Simulation summary

Q: What does r2SCAN meta-GGA give for the (131) surface of TiNb2C3 (C2/m)?
A: The work function is 3.62 eV.

Task: estimate the DFT (PBEsol) result for a (301)-oriented surface of Ta₈W (I4/mmm).
Answer: work function 4.84 eV

Task: estimate the r2SCAN+rVV10 result for a (031)-oriented surface of La₃Ni (Pnma) (spin-unpolarized).
Answer: work function 3.08 eV

Q: What does r2SCAN meta-GGA give for a (100)-oriented surface of V₈N (P4₂/mnm)?
A: The work function is 4.75 eV.